Simulation summary

Pd1 Pt7 (Fm-3m), aluminum on the platinum site (next to 12 Pt), on 1 of 28 sublattice sites; r²SCAN+SOC; DOS within ~0.4 eV of EF 1.247 states/eV per atom